First-principles data

regular Si atom (as a self-trapping site) near the interface of SiO2 on Si3N4, z = 2.4 Å into a-Si3N4 (z = 0 at interface 1), bonding neighbors: 4 N / TASK (remark: one site in one model; the glass itself may hold the carrier; the same calculation in HSE06 missed its lab check) / transition level above valence band of amorphous Si3N4 (-1/-2) 3.89 eV